Calculated properties

According to DFT (PBEsol), rhombohedral MgScPd4Sn2 (space group R-3m, no. 166) has a formation energy of -0.80 eV atom⁻¹.
At the MACE-MPA-0 (machine-learned potential) level, orthorhombic Co3NiSiGe (space group Pmn21, no. 31) shows a formation energy of -0.33 eV atom⁻¹.
According to hybrid DFT (HSE06), trigonal PdPt2NiGe2 (space group P3m1, no. 156) (remark: doubtful: it includes the strain energy of another functional's geometry) has a formation energy of -0.49 eV atom⁻¹.
At the AM05 level, orthorhombic BaTiO3 (space group C2221, no. 20) (remark: doubtful: it includes the strain energy of another functional's geometry) shows a formation energy of -3.10 eV atom⁻¹. When BaTiO3 (P4mm) is measured, the formation enthalpy is -1659.8 kJ/mol (298 K).
According to hybrid DFT (HSE06), orthorhombic PtAu (space group Cmmm, no. 65) (remark: doubtful: it includes the strain energy of another functional's geometry) has a formation energy of 0.03 eV atom⁻¹.
According to DFT (r2SCAN), tetragonal Ba12Al2Zn (space group I4/m, no. 87) has a formation energy of -0.08 eV atom⁻¹.
According to DFT (r2SCAN), rhombohedral CsIF6 (space group R-3, no. 148) has a formation energy of -2.07 eV atom⁻¹.
At the hybrid DFT (HSE06) level, monoclinic Cs2Cd2SnTe4 (space group C2/m, no. 12) shows a formation energy of -0.77 eV atom⁻¹.
According to DFT (LDA), Zr4S3OH4Br4 (space group R3m) (remark: doubtful: it includes the strain energy of another functional's geometry) has a formation energy of -1.73 eV atom⁻¹.
At the PET-MAD-S 1.6 (machine-learned potential) level, tetragonal Mg4ScSe5 (space group I4/mmm, no. 139) shows a formation energy of -1.53 eV atom⁻¹.
At the rVV10 level, monoclinic In2Ga4Te5Se (space group Cm, no. 8) shows a formation energy of -0.34 eV atom⁻¹.
According to TM, CaY2Au3 (space group P4/mmm) (remark: doubtful: it includes the strain energy of another functional's geometry) has a formation energy of -0.72 eV atom⁻¹.
At the DFT (r2SCAN) level, tetragonal Ti4AuIn3 (space group P4/mmm, no. 123) shows a formation energy of -0.29 eV atom⁻¹.
According to PET-OMat-S+D3(BJ) (machine-learned potential), a 2D form of triclinic HgHI (space group P1, no. 1) (1-layer-thick film) has a formation energy of -0.27 eV atom⁻¹.
According to PET-MAD-S 1.6 (machine-learned potential), orthorhombic Sr2Zn3 (space group Cmce, no. 64) has a formation energy of -0.20 eV atom⁻¹.
According to DFT (r2SCAN), MgZn3Mo4O16 (space group C2) has a formation energy of -2.15 eV atom⁻¹.